formula & case & functional & remark & result \\
\hline
amorphous Ta₂O₅ film surface with an areal OH density of 4.7/nm² & reaction BuPO3H2 → O2P(OH)Bu* + H* (by O-H scission; BuPO3H2 = butylphosphonic acid), in-plane cell area 1.27 nm² & rev-vdW-DF2//r2SCAN+rVV10 & not checked against measurements; one patch of a glass that a learned potential made; the slab has a lower form & ΔE_rxn (separated reactants → adsorbed products) -1.76 eV \\
amorphous Al₂O₃ film surface with an areal OH density of 7.2/nm² & reaction O-[C3H9Si]* + Ru(EtCp)2 → O-Ru(EtCp)* + [C3H9Si]EtCp (Ru(EtCp)2 = bis(ethylcyclopentadienyl)ruthenium) at a full inhibitor layer of (dimethylamino)trimethylsilane (bound by SiMe3(NMe2) + H* → SiC3H9* + C2H7N; 2.7 per nm²), in-plane cell area 1.11 nm² & r2SCAN+rVV10 & not checked against measurements; one patch of a glass that a learned potential made; the slab has a lower form & ΔE_rxn (separated reactants → adsorbed products) 3.26 eV; ΔEr for non-interacting reactants going to non-interacting products 3.82 eV \\
Ir(111) with 1.0 F/nm² on the terrace & etch step *IrF4 + *F → IrF5(g) (the Ir is an adatom, and takes F from the terrace), 1.02 nm² slab cell & RPBE//r2SCAN+rVV10 & not checked against measurements; other bonds change too & ΔE to the adsorbed final state, prior to desorption 0.51 eV \\
clean (111) facet of Cu & reaction [C4H9S]* + TaCl5 → Cl* + [C4H9S]TaCl4 at a full inhibitor layer of butanethiol (bound by BuSH → C4H9S* + ½ H2; 6.1 per nm²), less one molecule per cell,, in-plane cell area 1.48 nm² & rev-vdW-DF2//r2SCAN+rVV10 & not checked against measurements & ΔEr for non-interacting reactants going to non-interacting products 0.16 eV \\
2×1 reconstruction of Si(100) with one NH₂ and one H coadsorbed on each dimer and NH₂ at the same end of every dimer in a row & reaction NH2* + aniline → NHPh* + NH3, in-plane cell area 1.18 nm² & rev-vdW-DF2//r2SCAN+rVV10 & not checked against measurements & ΔE_rxn (separated reactants → adsorbed products) -0.53 eV; ΔEr for non-interacting reactants going to non-interacting products -0.20 eV; desorption energy E_des of the gas-phase product 0.33 eV \\
reaction TaCp(CO)4* → TaCp(CO)3* + CO* on Al-terminated Al3Ta(110) & - & RPBE//rev-vdW-DF2 & this method puts whole depositions too far uphill & reaction energy E_rxn, non-interacting separate adsorbates -1.16 eV \\
the reaction HI* → H* + I* on Al-terminated θ-CuAl2(001) & - & RPBE//rev-vdW-DF2 & not checked against measurements & reaction energy E_rxn, non-interacting separate adsorbates -1.38 eV \\
TiSi₂(131) surface step SiF₃I(ad) → SiF₃(ad) + I(ad) (Strukturbericht C54, Si/Ti-terminated, cell edges a < b < c) & - & r2SCAN+rVV10//rev-vdW-DF2 & not checked against measurements & reaction energy E_rxn, non-interacting separate adsorbates -2.02 eV \\
clean AlN(101̄0) slab & etch step *AlCl2 + Cl2(g) → *AlCl2-Cl + Cl (on 1 Al and 1 N) (Cl2 splitting its Cl-Cl bond; once the site has reacted with 2 Cl2), 0.93 nm² slab cell & r2SCAN+rVV10 & not checked against measurements; other bonds change too; the product is barely a minimum; the product isn't quite the equation's & energy of reaction, separated reactants to product -3.19 eV \\
SiCl₄(ads) → SiCl₃(ads) + Cl(ads) on Si-terminated Mo₃Si(110) & - & r2SCAN+rVV10//rev-vdW-DF2 & not checked against measurements & reaction energy E_rxn, non-interacting separate adsorbates -1.04 eV \\
dissociation step *CNH → *NH + *C on the (110) facet of Mo & - & RPBE//rev-vdW-DF2 & not checked against measurements & reaction energy E_rxn, non-interacting separate adsorbates -0.95 eV \\
elementary step Si₃H₈* + * → SiH₃SiHSiH₃* + H* on tetragonal WSi₂(112) with Si termination & - & r2SCAN+rVV10//rev-vdW-DF2 & not checked against measurements & reaction energy E_rxn, non-interacting separate adsorbates -1.50 eV \\
the reaction Ni(acac)2* + O* → Ni(CH3C(O)CHC(CH2)O)(acac)* + OH* on Ni(111) & acac: acetylacetonate & optB88-vdW//rev-vdW-DF2 & this method puts whole depositions too far uphill & reaction energy E_rxn, non-interacting separate adsorbates -0.09 eV \\
clean (110) facet of W & reaction HfCp2Me2 → Hf(C5H5)2Me* + Me* (HfCp2Me2 = bis(cyclopentadienyl)dimethylhafnium) at a full inhibitor layer of aniline (bound by aniline → C6H6N* + ½ H2; 2.0 per nm²), in-plane cell area 1.48 nm² & r2SCAN+rVV10 & not checked against measurements & ΔE_rxn (separated reactants → adsorbed products) -0.02 eV \\
CH₃OH(ads) → CH₃O(ads) + H(ads) on Al-terminated RuAl(100) & - & RPBE//rev-vdW-DF2 & not checked against measurements & reaction energy E_rxn, non-interacting separate adsorbates -0.91 eV \\
CH₃C(C)CH(ads) → CH₃CC(ads) + CH(ads) on Al₃Ti(110) with Al termination & - & optB88-vdW//rev-vdW-DF2 & not checked against measurements & reaction energy E_rxn, non-interacting separate adsorbates 0.65 eV \\
surface reaction Al(CH₂CHCH₂)Cl_ads → Al(CH₂CHCH₂)_ads + Cl_ads on IrAl(110), Al/Ir termination & - & rev-vdW-DF2 & this method puts whole depositions too far uphill & reaction energy E_rxn, non-interacting separate adsorbates 0.75 eV \\
decomposition of surface-bound Si₂ to 2 surface-bound silicon atoms on the Ru(0001) facet & - & RPBE//rev-vdW-DF2 & not checked against measurements; an adsorbate's atoms are at most weakly bonded to each other & reaction energy E_rxn, non-interacting separate adsorbates -0.08 eV \\
the reaction Al(Me-amd)Cl2* → AlCl2* + Me-amd* on Al/Ni-terminated NiAl(110) & Me-amd: N,N'-dimethylacetamidinate & optB88-vdW//rev-vdW-DF2 & this method puts whole depositions too far uphill & reaction energy E_rxn, non-interacting separate adsorbates 0.44 eV \\
reaction CpH* → (Cp)* + H* on N-terminated ε-TaN(10-11) & - & rev-vdW-DF2 & not checked against measurements & reaction energy E_rxn, non-interacting separate adsorbates -0.63 eV \\
reaction TaH(Cp)* → TaH* + (Cp)* on Si-terminated TaSi2(10-12) & - & RPBE//rev-vdW-DF2 & this method puts whole depositions too far uphill; the surface itself rearranges & reaction energy E_rxn, non-interacting separate adsorbates 2.60 eV \\
CH₄_ad → CH₃_ad + H_ad on IrSi (011) (Si-terminated, axes b < a < c) & - & optB88-vdW//rev-vdW-DF2 & not checked against measurements & reaction energy E_rxn, non-interacting separate adsorbates -0.34 eV \\
reaction cyclo[CH(SiH2)CHCHCHCH]* → cyclo[CH(SiH)CHCHCHCH]* + H* on Si-terminated TiSi(210) (axes b < c < a) & - & r2SCAN+rVV10//rev-vdW-DF2 & not checked against measurements & reaction energy E_rxn, non-interacting separate adsorbates 0.12 eV \\
amorphous SiO₂ film surface with an areal OH density of 4.1/nm² & reaction MoF6 → MoF5* + F* at a full inhibitor layer of trimethoxy(propyl)silane (bound by Si(nPr)(OMe)3 + H* → SiC5H13O2* + CH4O; 2.8 per nm²), less one molecule per cell,, in-plane cell area 1.45 nm² & rev-vdW-DF2//r2SCAN+rVV10 & not checked against measurements; a product has no bond to the surface, and might desorb; one patch of a glass that a learned potential made; the slab has a lower form & ΔE_rxn (separated reactants → adsorbed products) -1.12 eV \\
bare TiN(100) & reaction [C4H9S]* + WCl5 → Cl* + [C4H9S]WCl4 at a full inhibitor layer of butanethiol (bound by BuSH → C4H9S* + ½ H2; 5.6 per nm²), 1.78 nm² cell & rev-vdW-DF2//r2SCAN+rVV10 & not checked against measurements; other bonds change too; the reference layer relaxed to a lower form & ΔEr for non-interacting reactants going to non-interacting products 0.63 eV \\
amorphous HfO₂ film surface with an areal OH density of 6.7/nm² & reaction [C6H5N]H* + HfCp(NMe2)3 → [C6H5N]Hf(C5H5)(NMe2)2* + HNMe2 (HfCp(NMe2)3 = (cyclopentadienyl)tris(dimethylamido)hafnium) at a full inhibitor layer of aniline (bound by aniline + OH* → C6H6N* + H2O; 4.2 per nm²), less one molecule per cell,, in-plane cell area 1.19 nm² & optB88-vdW//r2SCAN+rVV10 & not checked against measurements; one patch of a glass that a learned potential made; the separated products may be too high & ΔEr for non-interacting reactants going to non-interacting products -0.09 eV \\
reaction Al(CH3CH(CH2)CH3)2(CH3)* → Al(CH3CH(CH2)CH3)(CH3)* + CH3CH(CH2)CH3* on Al-terminated γ-TiAl(110) & - & r2SCAN+rVV10//rev-vdW-DF2 & this method puts whole depositions too far uphill; the slab's lower magnetic state isn't used & reaction energy E_rxn, non-interacting separate adsorbates -0.11 eV \\
fluorinated β-Ga₂O₃ (010) surface with an F coverage of 11.6 nm⁻² & ligand transfer F* + Si(CH3)4 → CH3* + SiF(CH3)3, which hands CH3 to a top Ga atom (originally bonded to 3 F and 2 O), 1.37 nm² slab cell & r2SCAN+rVV10 & not checked against measurements; the product has a lower form; the surface is metastable, as it has a lower form & energy change of reaction, separated reactants to products after desorption 0.04 eV; desorption energy of the product molecule 1.55 eV \\
otherwise clean GaN(10-10) & reaction SiH3* + H* → SiH2* + H2(g) (elimination from an adsorbed fragment; the group's H leaves with the other site's H) at two bonded surface atoms (Ga-H and N-SiH3), 1.32 nm² cell & rev-vdW-DF2//r2SCAN+rVV10 & not checked against measurements & reaction energy including product desorption 2.09 eV; energy change of reaction up to the adsorbed products 1.90 eV; desorption energy E_des (gaseous product) 0.19 eV \\
CH₂CH(ads) → CH₂(ads) + CH(ads) on NiSi₂(111) with Si termination & - & optB88-vdW//rev-vdW-DF2 & not checked against measurements & reaction energy E_rxn, non-interacting separate adsorbates 1.00 eV \\
Si₂₇C₁₈O₄₅H₅₄ supercell representing low-k OSG (SiCOH) with 2 terminal methyls per 3 Si & reaction Si-CH3 + H2O → Si-OH + CH4 of one molecule with one Si-CH3 bond, lowest value found among bonds of this type & rev-vdW-DF2 on r2SCAN+rVV10 geometries & the same calculation in r2SCAN+rVV10 missed its lab check on reaction energies; the glass is a bond-switching model & net reaction energy (zero at infinitely separated molecule and glass, byproduct evolved as free gas, exothermic negative) -1.24 eV \\
cyclo[CH(SiCl₃)CHCHCHCH](a) → Cp(a) + SiCl₃(a) step on a NbSi₂(101̄2) slab with Si termination & - & optB88-vdW//rev-vdW-DF2 & not checked against measurements & reaction energy E_rxn, non-interacting separate adsorbates -0.21 eV \\